Calculations on a Sb substitutional on S in Ga4TeSe2S in P3m1 (1 out of 4) with PBE0 yield a calculated energy gap between occupied and unoccupied states of 0.000 eV.

With rVV10, we obtain for a neutral In vacancy (site 4 of 5) in In5Ga3Se5S3 in P3m1 (48-atom cell) (remark: doubtful: the moment doesn't fit the electron count, so bands are partly filled on this k-mesh) a calculated energy gap between occupied and unoccupied states of 0.000 eV.

With rVV10, we obtain for a Ta substitutional on Sn (site 1 of 2) in TiSn2PtSe8 (titanium tin platinum selenide) in P3m1 (1 out of 6) a calculated energy gap between occupied and unoccupied states of 0.000 eV.

Calculations on a neutral Si vacancy (site 3 of 7) in Si7Ge4Sn3 in Cm (42-atom supercell) with LDA yield a calculated energy gap between occupied and unoccupied states of 0.000 eV.

Calculations on Bi substituting for Mg in MgVO3 in Cmcm (1 in 6) with r²SCAN+rVV10 yield a calculated energy gap between occupied and unoccupied states of 0.830 eV.

With HSE06, we obtain for In4As3Sb in Pmm2 a calculated energy gap between occupied and unoccupied states of 0.072 eV.

With HSE06, we obtain for Y4CSn2 in I4/mmm a calculated energy gap between occupied and unoccupied states of 0.000 eV.

With LDA, we obtain for C substituting for S (3-fold site) in chalcostibite CuSbS2 in Pnma (6.25% C) a calculated energy gap between occupied and unoccupied states of 0.000 eV.

Calculations on Ta2Nb3V2N7 (tantalum niobium vanadium nitride) in P3m1 with HSE03 yield a calculated energy gap between occupied and unoccupied states of 0.000 eV.

Calculations on a Cd substitutional on Li in LiBa2CuP2 (lithium barium copper phosphide) in P-6m2 (1 out of 4) with r2SCAN yield a calculated energy gap between occupied and unoccupied states of 0.000 eV.

Calculations on a neutral Te-on-Cd antisite (site 2 of 4) in Cd4Hg2S3Te3 in P1 (24-atom cell) with HSE06 yield a calculated energy gap between occupied and unoccupied states of 0.182 eV, a total magnetization of the cell of 0.000 μB and a largest single-site spin moment (m_max) of 0.000 μB.

With M08-HX, we obtain for a neutral Te-on-At antisite (5-fold site) in Rb2TeAt6 in I4/m (36-atom cell) a calculated energy gap between occupied and unoccupied states of 3.092 eV, a total magnetization of the cell of 1 μB and a largest single-site spin moment (m_max) of 0.648 μB.

With AM05, we obtain for a Ti substitutional on Hf in CuBiHfS4 (copper bismuth hafnium sulfide) in Imma (1 out of 4) a calculated energy gap between occupied and unoccupied states of 0.111 eV.

Calculations on a K substitutional on Ba (site 3 of 3) in intermetallic Ba5Pd2Sn in Fmmm (1 out of 20) with HSE06 (remark: doubtful: the moment doesn't fit the electron count, so bands are partly filled on this k-mesh) yield a calculated energy gap between occupied and unoccupied states of 0.000 eV, a total magnetization of the cell of 1.327 μB and a largest single-site spin moment (m_max) of 0.019 μB.

With r²SCANh, we obtain for a Cl substitutional on F (next to 1 Sc) in ScAg2CoF7 (scandium silver cobalt fluoride) in Imma (1 out of 28) (remark: not the ground state; doubtful) a calculated energy gap between occupied and unoccupied states of 2.412 eV.

With LDA, we obtain for a Bi substitutional on Sn in Ruddlesden–Popper Sn2Ba3O7 (1 out of 4) a calculated energy gap between occupied and unoccupied states of 0.000 eV.

With PBEsol, we obtain for a Ta substitutional on Os in OsRb2F2Br4 in C2/m (1 out of 4) a calculated energy gap between occupied and unoccupied states of 0.000 eV.

Calculations on a Fe substitutional on Si in MgCa2BaSi2O8 in P-3 (1 out of 6) with HSE06 yield a calculated energy gap between occupied and unoccupied states of 1.512 eV, a total magnetization of the cell of 4 μB and a largest single-site spin moment (m_max) of 3.339 μB.

Calculations on Co substituting for Au (site 1 of 2) in KAuCl4 in P21/c (1 in 4) with DSH yield a calculated energy gap between occupied and unoccupied states of 3.290 eV, a total magnetization of the cell of 2 μB and a largest single-site spin moment (m_max) of 2.456 μB.

Calculations on a Cr substitutional on Fe in FeLiPO4 in Cmcm (1 out of 4) with HSE06 yield a calculated energy gap between occupied and unoccupied states of 3.010 eV, a total magnetization of the cell of 16 μB and a largest single-site spin moment (m_max) of 3.591 μB.

With CAM-B3LYP, we obtain for Ra2NaO6At in Fm-3m a calculated energy gap between occupied and unoccupied states of 5.519 eV.

With r²SCAN+rVV10, we obtain for TaP in I41md a calculated energy gap between occupied and unoccupied states of 0.000 eV.

With AM05, we obtain for rock-salt InN in Fm-3m a calculated energy gap between occupied and unoccupied states of 0.000 eV.

Calculations on As substituting for Se (site 2 of 2) in InAlSe2 in Cc (1 in 16) with HSE06 (remark: doubtful: a missing or small moment may come from starting with too little spin, or none) yield a calculated energy gap between occupied and unoccupied states of 0.000 eV.